First-principles data

Compound; Theory; Result
gas-phase reaction Ti(C5Me5)(OMe)3 + H2 → TiH(OMe)3 + C5Me5H; PBE0-D3(BJ); "transition-state imaginary wavenumber (magnitude) 131 cm-1; breaking H-H bond length in the transition state 1.597 angstrom; d(Ti-C) of the breaking bond in the transition state 2.549 angstrom; forming C-H bond length in the transition state 1.178 angstrom; forming Ti-H bond length in the transition state 1.755 angstrom"
gas-phase reaction SiBr4 + H2O → SiBr3(OH) + HBr; PBE0-D3(BJ); "transition-state imaginary wavenumber (magnitude) 222 cm-1; d(O-H) of the breaking bond in the transition state 1.078 angstrom; d(Si-Br) of the breaking bond in the transition state 2.797 angstrom; forming Br-H bond length in the transition state 1.844 angstrom; forming Si-O bond length in the transition state 1.763 angstrom"